DFT results

Compound & Space group & Case & Method & Remark & Result \\
\hline
Zr2CuH2 & I4/mmm, no. 139 & - & hybrid DFT (HSE06) & doubtful: it relaxed to a cell whose proportions differ from the given one's by over 8% & density of states N(E) averaged over approximately EF ± 0.2 eV 0.235 states/eV per atom \\
Cd4SSeTe2 & R3m, no. 160 & at 3 GPa & DFT (r2SCAN) & - & density of states N(E) averaged over approximately EF ± 0.2 eV 0.180 states/eV per atom \\
Zr2PdZn3In2 & P-4m2, no. 115 & on the lattice of Zr2PdCu3In2 & LAK & - & density of states N(E) averaged over approximately EF ± 0.2 eV 0.381 states/eV per atom \\
Sr2MgZn & R3m & - & DFT-PBEsol & - & density of states N(E) averaged over approximately EF ± 0.2 eV 1.061 states/eV per atom; avg. Fermi velocity vF 3.531 10⁵ m/s; GH 4.57 GPa; E_Hill 12.59 GPa; C11 28.92 GPa; C12 20.88 GPa \\
TiMoVCrC2 & P4mm & - & optB88-vdW & - & density of states N(E) averaged over approximately EF ± 0.2 eV 0.472 states/eV per atom \\
Ti6Cd2Cu & Fmmm, no. 69 & +2.25% uniaxial strain along [010] & hybrid DFT (HSE06) & - & density of states N(E) averaged over approximately EF ± 0.2 eV 0.377 states/eV per atom \\
Ca3Pd2 & Immm, no. 71 & on the lattice of Ca3Ag2 & AM05 & - & density of states N(E) averaged over approximately EF ± 0.2 eV 0.553 states/eV per atom \\
ZrMo3Ge2 & I4mm, no. 107 & - & MVS & - & density of states N(E) averaged over approximately EF ± 0.2 eV 0.439 states/eV per atom \\
W2MoGeC4 & P3m1, no. 156 & - & HSE12s+SOC & - & density of states N(E) averaged over approximately EF ± 0.2 eV 0.364 states/eV per atom \\
SrMgZn2 & R-3m & - & BLYP & - & density of states N(E) averaged over approximately EF ± 0.2 eV 0.663 states/eV per atom; avg. Fermi velocity vF 5.291 10⁵ m/s \\
RuSn2 & I4/mcm, no. 140 & +1% biaxial strain in the (110) plane & optB88-vdW & - & density of states N(E) averaged over approximately EF ± 0.2 eV 0.728 states/eV per atom; strain energy Es 2.399 meV atom⁻¹; average in-plane stress (tensile positive) 1.833 GPa \\
Bi3FeO & Pm-3m, no. 221 & - & DFT (LDA) & not the ground state & density of states N(E) averaged over approximately EF ± 0.2 eV 1.491 states/eV per atom; largest atomic spin magnetic moment 2.701 μB \\
TiMoZn4 & P4/mmm & - & DFT-PBEsol & - & density of states N(E) averaged over approximately EF ± 0.2 eV 0.477 states/eV per atom; GH 49.25 GPa; E_Hill 131.7 GPa; C11 228.6 GPa; C12 62.23 GPa; C13 121.0 GPa \\
BaPtZn2Si & I4mm, no. 107 & - & SCAN & - & density of states N(E) averaged over approximately EF ± 0.2 eV 0.374 states/eV per atom \\
BaMgGaSn2 & I-4m2, no. 119 & - & TASK & - & density of states N(E) averaged over approximately EF ± 0.2 eV 0.414 states/eV per atom \\
Ti7Ir & Pm-3, no. 200 & - & optB88-vdW & - & density of states N(E) averaged over approximately EF ± 0.2 eV 1.836 states/eV per atom \\